Simulation summary

Formula; Space group; System; Functional; Result
LiVSe₂; R3m, #160; (11-20) surface plane, thickness t = 6.7 Å; PBEsol; IP 5.1 eV
Ba3Sr2Pt; -; (100) film, about 9 Å thick (on the ordered crystal's own axes); PBEsol; E_vac − EF 2.5 eV